DFT results

[DD-r2SCAN] rhombohedral lanthanum aluminate, Ca_La-N_O complex, charge-state-specific ground-state geometry (remark: rough, as the host's stress is far from linear; depends on the cell's size; not checked against measurements): relaxation volume for q = +3, EF at the VBM = 9.4 Å3, charge-state +3 relaxation volume, Fermi level pinned to the conduction band edge = 5.4 Å3
[r²SCAN] rhodium silicide (Pnma, #62), diffusion of interstitial C, highest saddle point along the three-dimensional migration path, C adjacent to 2 Si and 2 Rh (remark: rough, from a coarse k-mesh): trace of the relaxation volume tensor = 11.1 Å3
[r²SCAN] aluminum arsenide, Mn_Al defect, charge-state-specific ground-state geometry (remark: not checked against measurements): relaxation volume for q = +1, EF at the VBM = 1.1 Å3, charge-state +1 relaxation volume, Fermi level pinned to the conduction band edge = -2.1 Å3, ∂E^f/∂ε_biax, (001) plane, tensile ε > 0, q = +1, EF = VBM = -5 meV/%, strain sensitivity of the defect formation energy under [110] uniaxial tensile stress, signed minimum over orientations (q = +1, Fermi level at VBM) = -3 meV/%, max ∂E_form/∂ε for [110] uniaxial stress, tension positive, maximum taken over orientations, charge state q = +1, εF = VBM = -3 meV/%
[r²SCAN] hafnium oxide (Pca2_1, #29), C_O-Y_Hf complex, charge-state-specific ground-state geometry (remark: not checked against measurements): relaxation volume for q = +1, EF at the VBM = 11.1 Å3, charge-state +1 relaxation volume, Fermi level pinned to the conduction band edge = 12.9 Å3, ∂E^f/∂ε_biax, (001) plane, tensile ε > 0, q = +1, EF = VBM = -251 meV/%, strain coefficient of the formation energy for uniaxial stress along [100], tension positive, charge state q = +1, EF = VBM = -13 meV/%
[HSE06] β-silicon nitride, C_N-C_N complex, charge-state-specific ground-state geometry (remark: the pair may not be bound; not checked against measurements): relaxation volume for q = -2, EF at the VBM = 7.6 Å3, charge-state -2 relaxation volume, Fermi level pinned to the conduction band edge = 3.2 Å3, ∂E^f/∂ε_biax, (001) plane, tensile ε > 0, q = -2, EF = VBM = -126 meV/%, strain sensitivity of the defect formation energy under [100] uniaxial tensile stress, signed minimum over orientations (q = -2, Fermi level at VBM) = -99 meV/%, max ∂E_form/∂ε for [100] uniaxial stress, tension positive, maximum taken over orientations, charge state q = -2, εF = VBM = 80 meV/%
[HSE06] rutile tin dioxide (P4_2/mnm, #136), Au_Sn defect, charge-state-specific ground-state geometry (remark: not checked against measurements): relaxation volume for q = +1, EF at the VBM = -3.7 Å3, charge-state +1 relaxation volume, Fermi level pinned to the conduction band edge = 5.2 Å3, ∂E^f/∂ε_biax, (001) plane, tensile ε > 0, q = +1, EF = VBM = 77 meV/%, strain coefficient of the formation energy for uniaxial stress along [100], tension positive, charge state q = +1, EF = VBM = 16 meV/%
[DD-r2SCAN] β-gallium oxide (C2/m, #12), Hf_Ga-Va_Ga complex, charge-state-specific ground-state geometry (remark: not checked against measurements): relaxation volume for q = -2, EF at the VBM = 8.8 Å3, charge-state -2 relaxation volume, Fermi level pinned to the conduction band edge = -5.5 Å3, ∂E^f/∂ε_biax, (001) plane, tensile ε > 0, q = -2, EF = VBM = -76 meV/%, strain coefficient of the formation energy for uniaxial stress along [100], tension positive, charge state q = -2, EF = VBM = -93 meV/%
[HSE06] 4H-silicon carbide, Nb_Si defect, charge-state-specific ground-state geometry (remark: not checked against measurements): relaxation volume for q = -1, EF at the VBM = 9.6 Å3, charge-state -1 relaxation volume, Fermi level pinned to the conduction band edge = 9.2 Å3, ∂E^f/∂ε_biax, (001) plane, tensile ε > 0, q = -1, EF = VBM = -304 meV/%, strain coefficient of the formation energy for uniaxial stress along [100], tension positive, charge state q = -1, EF = VBM = -120 meV/%
[HSE06] alpha-quartz germanium dioxide (P3_121, #152), Fe_i defect, at the lowest point of the migration energy curve (remark: not checked against measurements): relaxation volume for q = +3, EF at the VBM = -11.4 Å3, charge-state +3 relaxation volume, Fermi level pinned to the conduction band edge = 15.5 Å3
[HSE06] monoclinic zirconia (P2_1/c, #14), Cl_O-La_Zr complex, charge-state-specific ground-state geometry (remark: not checked against measurements): relaxation volume for q = -1, EF at the VBM = 17.9 Å3, charge-state -1 relaxation volume, Fermi level pinned to the conduction band edge = 18.5 Å3
[DD-r2SCAN] α-alumina (R-3c, #167), Mg_Al-N_O complex, charge-state-specific ground-state geometry (remark: not checked against measurements): relaxation volume for q = -1, EF at the VBM = 6.9 Å3, charge-state -1 relaxation volume, Fermi level pinned to the conduction band edge = -1.1 Å3
[HSE06] diamond (carbon), Mo_C defect, charge-state-specific ground-state geometry: relaxation volume in charge state 0 = 14.1 Å3, formation energy sensitivity to equibiaxial tensile strain in the (001) plane for the defect with charge 0, ∂E_form/∂ε = -727 meV/%, strain derivative of the defect formation energy under uniaxial tension along [110], charge state 0 = -360 meV/%
[DD-r2SCAN] zinc-blende GaAs (F-43m), N on As's site next to Sn on Ga's site, in its lowest form at each charge: relaxation volume in charge state 0 = -13.4 Å3, formation energy sensitivity to equibiaxial tensile strain in the (001) plane for the defect with charge 0, ∂E_form/∂ε = 72 meV/%, strain derivative of the defect formation energy for uniaxial stress along [110] (tensile strain positive), charge state 0, minimum over defect orientations = 9 meV/%, rate of change of the formation energy with uniaxial-stress tensile strain along [110], q = 0, highest value over orientations = 62 meV/%
[DD-r2SCAN] alpha-quartz SiO2 (P3221), C on O's site next to C on O's site, in its lowest form at each charge (remark: depends on the cell's size; not checked against measurements): relaxation volume in charge state 0 = -13.5 Å3, formation energy sensitivity to equibiaxial tensile strain in the (001) plane for the defect with charge 0, ∂E_form/∂ε = 79 meV/%, strain derivative of the defect formation energy for uniaxial stress along [100] (tensile strain positive), charge state 0, minimum over defect orientations = -35 meV/%, rate of change of the formation energy with uniaxial-stress tensile strain along [100], q = 0, highest value over orientations = 92 meV/%
[DD-r2SCAN] wurtzite beryllium oxide (P6_3mc, #186), B_Be-B_Be complex, charge-state-specific ground-state geometry (remark: not checked against measurements): relaxation volume in charge state 0 = 2.3 Å3, formation energy sensitivity to equibiaxial tensile strain in the (001) plane for the defect with charge 0, ∂E_form/∂ε = -79 meV/%, strain derivative of the defect formation energy for uniaxial stress along [100] (tensile strain positive), charge state 0, minimum over defect orientations = -183 meV/%, rate of change of the formation energy with uniaxial-stress tensile strain along [100], q = 0, highest value over orientations = 81 meV/%
[r²SCAN] indium phosphide, Be_In-P_In complex, charge-state-specific ground-state geometry: relaxation volume for q = -1, EF at the VBM = -33.1 Å3, charge-state -1 relaxation volume, Fermi level pinned to the conduction band edge = -46.7 Å3, minimum dE_f/dε over defect orientations for biaxial tensile strain in the (001) plane, q = -1, EF at the VBM = 92 meV/%, maximum dE_f/dε over defect orientations for biaxial tensile strain in the (001) plane, q = -1, EF at the VBM = 146 meV/%, strain sensitivity of the defect formation energy under [110] uniaxial tensile stress, signed minimum over orientations (q = -1, Fermi level at VBM) = -22 meV/%, max ∂E_form/∂ε for [110] uniaxial stress, tension positive, maximum taken over orientations, charge state q = -1, εF = VBM = 116 meV/%